First-principles data

| compound | symmetry | system | method | remark | ΔE<sub>f</sub> [eV] |
|---|---|---|---|---|---|
| hexagonal Ba<sub>5</sub>Ga<sub>2</sub>Al<sub>3</sub>Sn | P-6m2, No. 187 | neutral Ga-on-Sn antisite defect, 44-atom supercell, referenced to the pure elements | r2SCAN+SOC | doubtful: it includes the strain energy of another functional's geometry | 1.5 |
| hexagonal Hf<sub>4</sub>C<sub>3</sub>Ge | P6<sub>3</sub>/mmc, No. 194 | neutral Hf vacancy (6-fold site), 48-atom supercell, referenced to the pure elements | WC | doubtful: it includes the strain energy of another functional's geometry | 8.5 |
| cubic NbCo<sub>4</sub>Au | F-43m, No. 216 | neutral Nb-on-Au antisite defect, 24-atom supercell, referenced to the pure elements | HSE06 | doubtful: it includes the strain energy of another functional's geometry | -1.1 |
| Q-phase NaNbO<sub>3</sub> | - | neutral O vacancy (site 2 of 4), 40-atom supercell, referenced to the pure elements | PBEsol | doubtful: a label or description may not fit the structure that was computed | 5.1 |
| monoclinic B<sub>5</sub>N<sub>2</sub>PAs<sub>2</sub> | Cm, No. 8 | neutral N vacancy (site 1 of 2), 30-atom supercell, referenced to the pure elements | LDA | doubtful: it includes the strain energy of another functional's geometry | 4.7 |
| anti-K2NiF4-type K<sub>4</sub>OBr<sub>2</sub> | - | neutral O vacancy, 35-atom supercell, referenced to the pure elements | r²SCAN | - | 5.0 |
| orthorhombic K<sub>2</sub>AuAgO<sub>4</sub> | Amm2, No. 38 | neutral O vacancy (site 1 of 2), 32-atom supercell, referenced to the pure elements | r2SCAN+D3(BJ) | doubtful: it relaxed to a cell whose proportions differ from the given one's by over 8% | 1.9 |
| trigonal Li<sub>2</sub>WF<sub>6</sub> | P-31m, No. 162 | neutral F vacancy, 27-atom supercell, referenced to the pure elements | LDA | - | 6.6 |
| Ga3AlSb4 | P-4m2 | neutral Ga interstitial, 32-atom cell, from the pure elements | PBEsol | - | 1.5 |
| Pb2SeTe | P4/nmm | neutral Te vacancy, 32-atom cell, from the pure elements | PBEsol | - | 1.9 |
| monoclinic Ca<sub>2</sub>Ag<sub>7</sub>Al<sub>3</sub> | P2/m, No. 10 | neutral Ca-on-Ag antisite defect (site 2 of 5), 24-atom supercell, referenced to the pure elements | MS-B86bl | doubtful: it includes the strain energy of another functional's geometry | 0.7 |
| hexagonal Rh<sub>3</sub>Zn | P6<sub>3</sub>/mmc, No. 194 | neutral C at an interstitial site, in the rhodium-rich limit, using a cell of 24 atoms | r²SCAN | doubtful | 0.2 |